First-principles data

| compound | space group | functional | incompressibility [GPa] |
|---|---|---|---|
| Rb2P3 | Fmmm, #69 | r2SCAN+rVV10 | 20 |
| BaMgIn2 | R-3m, #166 | r²SCAN | 33 |
| Fe4Co | R-3m, #166 | r²SCAN | 191 |
| Sr2GeO4 | Pna21 | r²SCAN | 84 |